With rev-vdW-DF2//r2SCAN+rVV10, we obtain for acetic acid adsorbed on GaN(0001), with H on three in four of the top Ga atoms (coverage 0.95 per nm², reacted: C2H5O2 (with H from the surface, on Ga)) (remark: not checked against measurements; the slab has an unscreened polarization field; other products may be lower) a reactive adsorption energy E_ads vs. gas-phase adsorbate (more negative = stronger binding) of -1.61 eV.

Calculations on adsorbed (CH3)3Ga on a bare IrO₂(110) surface (coverage 0.83 per nm², reacted: split into GaC2H6 (on Ir and O) and CH3 (on Ir), 1 Ga-C bond opened) with rev-vdW-DF2 (remark: the same calculation in r2SCAN+rVV10 missed its lab check; the thin slab distorts; other products may be lower) yield a reactive adsorption energy E_ads vs. gas-phase adsorbate (more negative = stronger binding) of -3.77 eV.

With rev-vdW-DF2//r2SCAN+rVV10, we obtain for adsorption of XeF₂ on bare hexagonal La₂O₃(0001) (coverage 0.83 per nm², reacted: split into Xe (on La) and 2 × F (on La), 2 Xe-F bonds opened) (remark: not checked against measurements; other products may be lower) a reactive adsorption energy E_ads vs. gas-phase adsorbate (more negative = stronger binding) of -3.92 eV.

With ωB97M-V//r2SCAN+rVV10, we obtain for acetic acid adsorbed on bare tetragonal SrTiO3(001), SrO-ended (coverage 0.83 per nm², reacted: split into C2H3O2 (on Sr) and H (on O), 1 O-H bond opened) (remark: the real surface's reconstruction is left out; other products may be lower) a reactive adsorption energy E_ads vs. gas-phase adsorbate (more negative = stronger binding) of -2.67 eV.

With rev-vdW-DF2//r2SCAN+rVV10, we obtain for SiH₂Cl₂ adsorption complex on hydroxylated α-Al₂O₃(1-102) (4.1 terminal OH/nm², 4.1 bridging OH/nm²) (coverage 0.82 per nm², reacted: split into SiH2Cl (on O) and Cl (on Al), 1 Si-Cl bond opened) (remark: not checked against measurements; other products may be lower) a reactive adsorption energy E_ads vs. gas-phase adsorbate (more negative = stronger binding) of -1.55 eV.

Calculations on GaEt3 adsorbed on fluorinated β-Ga2O3(010), with 2.9 terminal F and 8.7 bridging F per nm² (coverage 0.73 per nm², reacted: split into GaC4H10 (on F) and C2H5 (on Ga), 1 Ga-C bond opened) with rev-vdW-DF2//r2SCAN+rVV10 (remark: not checked against measurements; the surface is metastable, as it has a lower form; other products may be lower) yield a reactive adsorption energy E_ads vs. gas-phase adsorbate (more negative = stronger binding) of -2.74 eV.

With RPBE-D3//r2SCAN+rVV10, we obtain for Pt(MeCp)Me3 adsorbed on bare β-Si3N4(0001) (coverage 0.67 per nm², reacted: split into PtC9H15 (on N and Si) and H (on N), 3 Pt-C and 1 C-H bonds opened) (remark: not checked against measurements; the surface is metastable, as it has a lower form; other products may be lower) a reactive adsorption energy E_ads vs. gas-phase adsorbate (more negative = stronger binding) of -6.61 eV.

Calculations on Hf(NMe2)4 adsorbed on amorphous Ta2O5 with 4.7 OH per nm² (coverage 0.79 per nm², reacted: HfC8H26N4 (with H2 from the surface, on O)) with ωB97M-V//r2SCAN+rVV10 (remark: not checked against measurements; one small patch, and a learned potential made the glass; the surface is metastable, as it has a lower form; other products may be lower) yield a reactive adsorption energy E_ads vs. gas-phase adsorbate (more negative = stronger binding) of -4.54 eV.

Calculations on MoCl₅ adsorbed at the bare (10-10) facet of AlN (coverage 1.08 per nm², reacted: split into MoCl4 (on Al and N) and Cl (on Al), 1 Mo-Cl bond opened) with ωB97M-V//r2SCAN+rVV10 (remark: not checked against measurements; other products may be lower) yield a reactive adsorption energy E_ads vs. gas-phase adsorbate (more negative = stronger binding) of -7.05 eV.

With r2SCAN+rVV10, we obtain for ZrCp(NMe2)3 adsorbed on Ge(100)-(2×1), with one H on each dimer atom (coverage 0.78 per nm², reacted: ZrC11H24N3 (with H from the surface, on Ge)) (remark: not checked against measurements; other products may be lower) a reactive adsorption energy E_ads vs. gas-phase adsorbate (more negative = stronger binding) of -1.01 eV.

With rev-vdW-DF2//r2SCAN+rVV10, we obtain for CO adsorbed on bare Si(111), with adatoms and rest atoms (2×2) (coverage 0.65 per nm², reacted: its C on 2 Si, inserted into a surface bond, and in the surface 1 Si-Si bond opened) (remark: the same calculation in r2SCAN+rVV10 missed its lab check; other products may be lower) a reactive adsorption energy E_ads vs. gas-phase adsorbate (more negative = stronger binding) of -0.66 eV.

Calculations on SiH(NMe2)3 adsorbed on fluorinated rutile SnO2(110), with 4.7 terminal F and 4.7 bridging F per nm² (coverage 0.78 per nm², reacted: its Si on 1 F, rearranged, and in the adsorbate 1 Si-H bond opened and 1 N-H bond formed) with rev-vdW-DF2//r2SCAN+rVV10 (remark: not checked against measurements; electrons probably enter the slab's conduction band, so it's sensitive to the cell and method; depends on the slab's thickness; other products may be lower) yield a reactive adsorption energy E_ads vs. gas-phase adsorbate (more negative = stronger binding) of -3.98 eV.

With r2SCAN+rVV10, we obtain for SiH₂Cl₂ adsorbed at the bare (110) facet of GaSb (coverage 0.63 per nm², reacted: split into SiH2Cl (on Sb) and Cl (on Ga), 1 Si-Cl bond opened) (remark: this method missed its lab check; other products may be lower) a reactive adsorption energy E_ads vs. gas-phase adsorbate (more negative = stronger binding) of -0.91 eV.

Calculations on hexafluoroacetylacetone (enol) adsorbed on hydroxylated monoclinic HfO2(001), with 7.6 bridging OH per nm² (coverage 0.95 per nm², reacted: split into C5HO2F6 (on Hf) and H (on O), 1 O-H bond opened) with ωB97M-V//r2SCAN+rVV10 (remark: not checked against measurements; other products may be lower) yield a reactive adsorption energy E_ads vs. gas-phase adsorbate (more negative = stronger binding) of -1.67 eV.

Calculations on adsorption system of Si₂Cl₆ on hydroxylated In₂O₃(111) (bixbyite), 3.4 bridging OH nm^-2 (coverage 0.56 per nm², reacted: split into SiCl2 (on O), SiOCl3 (with O from the surface, unbound) and Cl (on In), 1 Si-Si and 2 Si-Cl bonds opened and 1 Si-Cl bond formed) with r2SCAN+rVV10 (remark: not checked against measurements; electrons probably enter the slab's conduction band, so it's sensitive to the cell and method; other products may be lower) yield a reactive adsorption energy E_ads vs. gas-phase adsorbate (more negative = stronger binding) of -4.13 eV.

With vdW-DF2, we obtain for trimethylindium (TMIn) adsorbed on a bare Cu(110) slab (coverage 0.93 per nm², reacted: split into InCH3 (on Cu) and 2 × CH3 (on Cu), 2 In-C bonds opened) (remark: the same calculation in r2SCAN+rVV10 missed its lab check) a reactive adsorption energy E_ads vs. gas-phase adsorbate (more negative = stronger binding) of -1.21 eV.